Simulation summary

compound, space group, theory, calculated band gap Eg [eV], measured
Ga(CO₃)F, "Pnma, No. 62", r²SCAN+rVV10, 5.29, -
Ba₂CuSe₃, "P4/mmm, No. 123", r²SCAN, 0.00, -
LiAlB₄C₄, "C2/m, No. 12", HSE, 1.29, -
ScMoBe4, P63/mmc, r²SCAN, 0.00, -
Ca₄SnBi₄, "Cmce, No. 64", r²SCAN, 0.00, -
Mg3Mo, P-1, r²SCAN, 0.00, -
Al₄GeC₂, "Pnma, No. 62", r²SCAN, 0.79, -
SrY₂Te₄, "C2/m, No. 12", HSE, 1.63, -
Ca₂SnS₄, "P2/m, No. 10", DD-r²SCANH with spin-orbit coupling, 1.11, Ca2SnS4 (orthorhombic): band gap 2.32 eV
Na2Ba2Sr5Si16, P1, HSE, 1.27, -
AuGaSe₂, "C2, No. 5", r²SCAN, 1.71, -
CoCrF₇, "C2/m, No. 12", r²SCAN+U+rVV10, 1.05, -
Ag4MnO3S, P1, r²SCAN+rVV10, 0.00, -
BeS, P63mc, HSE, 4.58, BeS (F-43m): band gap 5.5 eV
Sr2YAlO5, P42/mnm, r²SCAN, 4.18, -
Ta₂Zn₄N, "P3, No. 143", r²SCAN, 0.00, -
GdRuO₄, "Pca2₁, No. 29", r²SCAN, 1.28, -
CuCoO(AsO₄), "P-1, No. 2", r²SCAN+U+rVV10, 0.94, -
V₂SbO₆, "P4₂/mnm, No. 136", r²SCANh, 1.07, -
CON2S2, C2/c, r²SCAN+rVV10, 0.86, -
AlTaO₄, "I4₁/a, No. 88", HSE, 5.29, -
KNaRuO₄, "Pna2₁, No. 33", HSE, 2.51, -
BaLa₃As₃S, "Pmmn, No. 59", r²SCAN, 0.14, -
ZnFeAl₂Te₆, "P2, No. 3", r²SCAN+rVV10, 0.00, -
MgCo₃Zn₂, "R3m, No. 160", r²SCAN, 0.00, -
CrNbO₅, "P-1, No. 2", r²SCAN+U+rVV10, 0.19, -
Cs4NaPbNS3, P1, HSE, 1.40, -
ordered B₂SeS₂, "R-3, No. 148", r²SCAN+rVV10, 0.00, -
antiperovskite Mn₃AgN, "Pm-3m, No. 221", r²SCAN, 0.00, -
Na₃Nb₂Se₆, "P-31m, No. 162", r²SCAN+rVV10, 0.00, -
RuIrO₅, "Cmcm, No. 63", r²SCAN+rVV10, 0.00, -
BeCN₂, "Pnma, No. 62", HSE, 2.16, -